crystal	space group	case	method	remark	result
additional B atom in a-Ta36Si14N50	-	in one cell, at the highest saddle of the easiest endless path, with nearby atoms N 1.42, Si 1.94, Si 2.14, Ta 2.51, Ta 2.96 Å away, without zero-point energy	RPBE on rescaled r2SCAN geometries	not checked against measurements; for H in metallic glasses such barriers are mostly above the measured ones; a learned potential made the glass	activation energy of permeation per atom, relative to α-rhombohedral B 1.92 eV; Ea for diffusion 2.44 eV
CHC* → C2* + H* on Ru(10-15) precovered with 8.9 O/nm²	-	1.35 nm² cell	harmonic transition-state theory on rev-vdW-DF2	this method missed its lab check on clean surfaces' barriers; the layer rearranges into a higher form than its reference, and a lower one may exist; the search may have missed a lower arrangement of the layer	log10 kf(200 °C) in s⁻¹ 4.9; log10 kf(300 °C) in s⁻¹ 6.4; log10 kf(400 °C) in s⁻¹ 7.4; log10 of the reverse rate coefficient in s⁻¹ per surface site at 300 °C, for unit coverages of the reacting species 11.7
amorphous Ru24Mo36N40 (a-Ru24Mo36N40)	-	melt-quenched	DFT-PBEsol	a learned potential made the glass	min. Ru–Ru NN distance 2.48 Å; shortest Ru–Mo nearest-neighbor distance 2.39 Å; shortest Ru–N nearest-neighbor distance 1.91 Å; min. Mo–Mo NN distance 2.52 Å; shortest Mo–N nearest-neighbor distance 1.87 Å; min. N–N NN distance 2.39 Å
clean RuO2(110)	-	ordered monolayer of the thiol C8H18S (R-SH → RS* + H*, R = octyl, H* on a surface anion), 3.4 molecules per nm², 2 per cell	BEEF-vdW on rev-vdW-DF2 geometries	not checked against measurements; r2SCAN+rVV10's magnetism here may be an artefact; without spin, though the layer may be magnetic	energy of reaction per attached molecule starting from the unfunctionalised substrate and the gas (negative if downhill) -2.05 eV
amorphous In-Ga-Zn-O (In:Ga:Zn = 5:1:3)	-	O atom (bonded to 2 In and 2 Zn; 3.58 Å from the defect) at an O vacancy holding two H (charge +2; as one H on metal and a hydroxyl; the missing O was bonded to 2 In and 2 Zn; nearest metals In at 1.9 Å, Zn at 2.1 Å, Zn at 2.2 Å, In at 2.6 Å and Zn at 3.7 Å)	DFT-r2SCAN	such values missed their lab check; a learned potential made the glass	¹⁷O quadrupolar coupling constant C_Q 2.81 MHz; EFG tensor asymmetry 0.46
fluorine–oxygen-vacancy complex in the vicinity of the Si(001)–HfSiO4 interface	-	0.4 Å into the amorphous HfSiO4 from interface 1, the upper (001) face of Si against HfSiO4	DFT-HSE06	one site in one model; shallow levels aren't counted	most stable charge state over the full Si bandgap 1 e
amorphous gallium-zinc oxide (2:1 Ga:Zn)	-	O atom (bonded to 3 Ga; 3.63 Å from the defect) at interstitial H (charge +1; as a hydroxyl; nearest metals Ga at 2.4 Å, Ga at 2.5 Å, Zn at 2.5 Å, Ga at 2.6 Å and Ga at 3.4 Å)	DFT-r2SCAN	such values missed their lab check; a learned potential made the glass; includes a lasting rearrangement of the glass	¹⁷O quadrupolar coupling constant C_Q 5.68 MHz; EFG tensor asymmetry 0.12
zinc-blende indium phosphide	-	Cu substitutional on In, net spin 2 μB at charge 0 and 1 μB at charge -1	DD-r2SCAN + one-dimensional multiphonon theory with HSE06 coupling	from an extrapolated curve; such values missed their lab check badly, and real capture can be far faster	hole trapping cross-section at 300 K, direct multiphonon mechanism, trap charge -1 before capture 1.8e-15 cm²
4H-SiC	P63mc	Au on Si's site, 4H polytype, charge -1, spin 1, on the hexagonal site of Si, about Cs symmetry, nucleus: Si with 4 C at 1.82 to 1.89 Å, 3.16 Å from the atom with the most spin	r2SCAN on HSE06 geometries	the ground state is unsure	N↑ − N↓ in the atom's Voronoi cell 0.001 electrons
diamond (carbon)	-	substitutional Mn impurity, charge +1, spin 1, about C3v symmetry, nucleus: C with 4 C at 1.53 to 1.55 Å, 3.91 Å from the atom with the most spin, mean of 12 alike	r2SCAN on HSE06 geometries	in a test radical the isotropic part was over 25% off the all-electron value	isotropic ¹³C hyperfine coupling constant -0.63 MHz; axial component b of the carbon-13 hyperfine tensor (A∥ = a + 2b) -0.16 MHz
tetragonal iridium oxide (IrO2)	P4_2/mnm, no. 136	Y diffusion by exchange with a vacancy, on Ir's site, paired with a vacancy of Ir	DFT-r2SCAN	a structure wasn't relaxed in its final electronic state	Bader charge on Y in the most stable configuration 2.25 e; magnetic moment of the yttrium atom in the minimum-energy configuration 0.02 Bohr magnetons; relaxation volume in the lowest-energy state 3.0 Å3; closest Y-O contact in the lowest-energy structure 2.11 Å
amorphous In-Ga-Zn oxide (In:Ga:Zn = 2:1:2)	-	O atom (bonded to 3 In and 1 Zn; 3.78 Å from the defect) at an O vacancy with one H 2.2 Å away (charge -1; as H on metal; the missing O was bonded to 1 In and 3 Zn; the metals nearest to the vacant site are Zn at 1.5 Å, In at 1.9 Å, Zn at 2.4 Å, Zn at 2.5 Å and Zn at 3.7 Å)	DFT-r2SCAN	such values missed their lab check; a learned potential made the glass; metals trap two of the electrons, and in HSE06 such forms are almost never as stable as charge +1	¹⁷O quadrupolar coupling constant C_Q -2.99 MHz; EFG tensor asymmetry 0.34
0.25 ML O(fcc)/Ir(111)-(2×2)	-	C atom (bonded to 3 H and C; C-C 1.53 Å) of intact adsorbed tBuNH2, coverage 0.98 per nm²	PBEsol ΔSCF on r2SCAN+rVV10 geometries	not checked against measurements; the hole is probably overscreened in this small cell	core-level C 1s binding-energy shift (relative to C bonded to 3 H and C in gaseous tBuNH2, 1.53 Å from its heavy neighbour, after adding the adsorbate-free surface's work function) 0.32 eV
wurtzite gallium nitride	-	Cd substitutional on Ga paired with a Mn substitutional on Ga, charge -1, spin 2, about Cs symmetry, nucleus: N with 1 Mn at 1.87 Å, 2 Ga at 1.90 Å and 1 Cd at 2.22 Å, 1.87 Å from the atom with the most spin	DD-PBE0 on HSE06 geometries	-	¹⁴N Fermi contact hyperfine constant -1.05 MHz; nitrogen-14 anisotropic hyperfine parameter (A∥ − a)/2 -1.79 MHz; N↑ − N↓ in the atom's Voronoi cell -0.034 electrons
rhombohedral indium gallium zinc oxide (ZnInGaO4)	R3m, no. 160	Sr substitutional on Ga, ordered model, charge -1	DFT-r2SCAN	-	distance of the strontium atom from its nominal lattice position 0.07 Å
an O vacancy with added H near the interface of amorphous Al2O3 on amorphous SiO2	-	2.1 Å into the amorphous Al2O3 from interface 1	DFT-HSE06	one site in one model; an unsure charge correction; a lower structure may be missing; the passivant doesn't stay bonded at the defect; its depth differs with its charge; not checked against measurements	binding energy (positive if bound) relative to interstitial H 2.1 Å into the amorphous Al2O3, Fermi level at the VBM of amorphous Al2O3 -0.67 eV
wurtzite AlN co-doped with In (8.33% of cation sites) and Gd (8.33% of cation sites)	-	stress-free, one quasi-random Al40In4Gd4N48 cell	DFT (LDA)	-	low-frequency dielectric constant for E ⊥ c, clamped cell 9.24; static k value along c at fixed strain 10.90
alpha-quartz SiO2	P3221	Zr on Si's site next to interstitial Cu, charge 0, spin 1/2, about C1 symmetry, nucleus: Si with 4 O at 1.59 to 1.62 Å, 4.74 Å from the atom with the most spin	r2SCAN on HSE06 geometries	this charge is never the stable one	N↑ − N↓ in the atom's Voronoi cell 0.002 electrons
baddeleyite (zirconium dioxide)	-	Al substitutional on Zr paired with a C substitutional on O, charge +2, spin 1/2, on the O site with 3 Zr at a mean 2.09 Å, about C1 symmetry, nucleus: O with 1 C at 1.34 Å and 2 Zr at 2.10 to 2.36 Å, 1.34 Å from the atom with the most spin	PBEsol on HSE06 geometries	-	¹⁷O A_iso -2.77 MHz; ¹⁷O dipolar hyperfine coupling T (A∥ = a_iso + 2T) -17.8 MHz; ¹⁷O NQCC -6.39 MHz; N↑ − N↓ in the atom's Voronoi cell 0.113 electrons
monoclinic hafnia	-	Ta substitutional on Hf paired with H in an interstitial position, charge +1, spin 1/2, about C1 symmetry, nucleus: O with 1 H at 1.91 Å, 1 Ta at 2.06 Å and 2 Hf at 2.08 to 2.14 Å, 2.06 Å from the atom with the most spin	DFT-HSE06	this charge is never the stable one	¹⁷O A_iso 3.54 MHz; ¹⁷O dipolar hyperfine coupling T (A∥ = a_iso + 2T) -3.91 MHz; ¹⁷O NQCC -1.74 MHz; asymmetry parameter of the electric-field-gradient (EFG) tensor 0.52; N↑ − N↓ in the atom's Voronoi cell 0.039 electrons; p-orbital spin population in the atom's PAW sphere 0.005 electrons
amorphous gallium-zinc oxide (1:1 Ga:Zn)	-	H atom (of a hydroxyl; nearest O at 0.992 and 1.64 Å; its O has Zn at 1.99 Å (which has 4 O), Zn at 2.01 Å (4 O), Zn at 2.18 Å (3 O)) at interstitial H (charge -1; as a hydroxyl; nearest metals Zn at 2.3 Å, Zn at 2.5 Å, Zn at 2.6 Å, Zn at 2.6 Å and Ga at 2.8 Å)	LAK on r2SCAN geometries	such values missed their lab check, which had only other elements; a learned potential made the glass; metals trap two of the electrons	²H quadrupole coupling C_Q (eQV_zz/h) 0.207 MHz; EFG tensor asymmetry 0.07
diamond cubic silicon	Fd-3m, no. 227	substitutional Ge impurity paired with a substitutional Pt impurity, net spin 1 μB at charge +1 and 0 μB at charge 0	DD-r2SCAN + one-dimensional multiphonon theory with HSE06 coupling	the spin is unsure; the pair isn't bound at some charges; the carrier changes its orbital on the way; from an extrapolated curve; such values missed their lab check badly, and real capture can be far faster	hole trapping cross-section at 300 K, direct multiphonon mechanism, trap charge 0 before capture 3.9e-16 cm²
Cu_3 on NH-terminated TiN(111), NH filling every site of the next N layer	-	unreacted with the surface	DFT-PBEsol	the same calculation in r2SCAN+rVV10 missed its lab check; an idealized termination	ΔE(upright or heaped − flat-lying) -0.41 eV
hexagonal pentatitanium trisilicide (Ti5Si3)	P6_3/mcm, no. 193	K diffusion by exchange with a vacancy, on Ti's site, paired with a vacancy of Ti	RPBE on r2SCAN geometries	not checked against measurements; activation energies built on it missed their lab check	energy barrier for migration parallel to [001] 2.71 eV; upper limit on the migration energy for diffusion in all three dimensions 3.91 eV; E_saddle,max (solute hops) − E_min (solute–vacancy pair) 2.75 eV
sinoite (disilicon dinitride oxide)	-	Sc substitutional on Si, in its lowest form at each charge	DFT-r2SCAN	the supercell may bias an open shell's anisotropy; not checked against measurements	lowest principal value of the elastic dipole tensor for q = +1, EF = E_VBM (positive = expansive) 3.0 eV; intermediate principal value of the elastic dipole tensor (positive = expansive) for charge state +1, Fermi level at the VBM 13.0 eV; largest principal value of the elastic dipole tensor in charge state +1 with the Fermi level at the VBM (positive for lattice expansion) 15.1 eV
H transfer to the surface (SiH3CH3* → SiH2CH3* + H*) on the Si-terminated NiSi2(111) slab with a preadsorbed Ni layer of 15.6 atoms nm⁻²	-	1.15 nm² cell	optB88-vdW//rev-vdW-DF2	not checked against measurements	reaction energy at infinite separation of the adsorbed species 0.03 eV
Mo(110), with half a layer of O in threefold hollows (2×1)	-	surface Mo atom (bonded to 2 O and 10 Mo, and to N of the adsorbate; 0.9 Å below the adsorbate-free surface's top heavy atom) beside reacted Hf(NEt2)4 (split into C12H30HfN3 (on O) and C4H10N (on Mo)), coverage 0.55 per nm²	PBEsol ΔSCF on r2SCAN+rVV10 geometries	its lab check passed, but had no case like this; other products may be lower	Mo 3d5/2 core-level binding energy (CLBE, Fermi-level reference, aligned to one measured peak) 228.28 eV; Mo 3d5/2 core-level shift with respect to the substrate line 0.38 eV
H interstitial near the interface of SiO2 and Si0.75Ge0.25(001) strained to Si	-	0.6 Å into the amorphous SiO2 from interface 1, bonded to 1 Si at charge +1, bonded to 1 Si at charge -1	DFT-HSE06	one site in one model; one charge is only metastable; includes a wider rearrangement of the stack; its rebonding leaves an atom further out short of a bond; this method missed its lab check	1D configuration coordinate offset ΔQ, charge states 0/-1 6.7 amu^½ Å
H2O2 + Si(OH)2(NHSiH3)(CH2SiH3) → SiH3(NH2) + Si(OH)2(OOH)(CH2SiH3) (in water)	-	undissociated molecules at 1 mol/L in pure water, no explicit solvent	LC-ωPBE-D3(BJ)/SMD//B3LYP-D4	checked against only a few measurements	change in Gibbs energy on reaction at 25 °C -8.4 kJ mol⁻¹
β-Ga2O3	C2/m	Ca on Ga's site next to Ge on Ga's site, charge +1, spin 1/2, on the Ga site with 4 O at a mean 1.84 Å and the Ga site with 6 O at a mean 2.00 Å, about C1 symmetry, nucleus: Ga with 6 O at 1.94 to 2.09 Å, 4.4 Å from the atom with the most spin	r2SCAN on HSE06 geometries	-	CQ(⁶⁹Ga) 12.0 MHz; N↑ − N↓ in the atom's Voronoi cell 0.000 electrons
exchange reaction HfF4(g) + SiCl4(g) → HfClF3(g) + SiCl3F(g)	-	-	PW6B95-D3(BJ)//ωB97X-D3(BJ)	not checked against measurements	enthalpy change of the reaction at 298 K -30.2 kJ mol⁻¹
Mo substituting for Al at the Σ5 (310)[001] symmetric tilt grain boundary in θ-CuAl2	-	substituting on the most open Al site, one solute atom per 0.91 nm²	DFT-r2SCAN	not checked against measurements	E_seg vs. substitutional solute in bulk CuAl2 (E_seg < 0: segregation favored) -0.39 eV